Computed values

AM05 predicts that Co3CuMo4Nb4Ti4 (space group #215) (remark: doubtful: it includes the strain energy of another functional's geometry) has a ΔE_mix vs. F-43m TiNbMoCo and F-43m TiNbMoCu of 10.01 meV atom⁻¹.

HSE06 predicts that V_Al^0 in AlIr2SbTa2 (space group #43) (24-atom host supercell, chemical potentials taken from the elemental phases) (remark: doubtful: it includes the strain energy of another functional's geometry) has a formation enthalpy of 5.80 eV.

r2SCAN gives the (100) face of CuMg6Zn (space group #139) (6.6 Å thin film) a near-Fermi-level density of states (DOS, window half-width ≈ 0.2 eV) of 0.388 states/eV per atom.

r2SCAN predicts that Al_Ir^0 in Al3Ir2La (space group #191) (supercell size: 36 atoms) has a mean outward relaxation of the nearest neighbours around the defect of 0.104 Å and a maximum displacement of a host atom from its unrelaxed position of 0.264 Å.